r2SCAN meta-GGA run on Fe7Al [Im-3m], (310) surface finished: surface energy γ = 2.48 J/m²
r2SCAN meta-GGA run on SrTe₂Zn [No. 62] finished: calculated energy gap = 1.70 eV
HSE06 hybrid DFT run on MoO₈V₂ [No. 11] finished: calculated E_g^dir = 3.22 eV
r2SCAN+rVV10 run on Ta2Ni4Ir3Se [Immm] finished: formation energy = -0.50 eV/atom
r2SCAN meta-GGA run on B₂CGd [No. 135] finished: formation energy = -0.55 eV/atom
r2SCAN+U run on InMnO₅Y [No. 8] finished: volume per atom = 11.8 Å³ per atom
r2SCAN+U+rVV10 run on MnFe₂O₄ (manganese ferrite) [No. 156] finished: maximum on-site magnetic moment = 4.07 Bohr magnetons, J_s = 0.00 T, energy of the lowest non-ferromagnetic order relative to the ferromagnetic state = -227 meV per magnetic atom; vs lab value: MnFe2O4 (Fd-3m): saturation magnetisation 0.515 T (298 K); MnFe2O4 (spinel, Fd-3m): ordered moment 4.6 μB (for Mn, 4.2 K, tetrahedral A site, neutron diffraction)
r2SCAN meta-GGA run on AlMnTa [No. 63] finished: magnetisation μ_0M computed with the r²SCAN functional = 0.00 T